Calculated properties

4H-SiC, complex of substitutional vanadium on the silicon site and substitutional gallium on the silicon site, 4H polytype, charge -1, spin 1/2, on the hexagonal site of Si and the quasi-cubic site of Si, about Cs symmetry, nucleus: Si with 4 C at 1.84 to 1.90 Å, 3.12 Å from the atom with the most spin, mean of 2 alike | DFT-HSE06 (remark: the isotropic part lacks core polarization) | principal ²⁹Si hyperfine value (smallest in size): -24.5 MHz | principal ²⁹Si hyperfine value (middle in size): -24.9 MHz | principal ²⁹Si hyperfine value (largest in size): -29.6 MHz
Si-I, Te_Si–Sb_Si, charge 0, spin 1/2, about C3v symmetry, nucleus: Si with 4 Si at 2.36 Å, 4.46 Å from the atom with the most spin, mean of 3 alike | DFT-HSE06 (remark: the cell is far too small for this state; the isotropic part lacks core polarization) | principal ²⁹Si hyperfine value (smallest in size): -21.3 MHz | principal ²⁹Si hyperfine value (middle in size): -21.6 MHz | principal ²⁹Si hyperfine value (largest in size): -21.8 MHz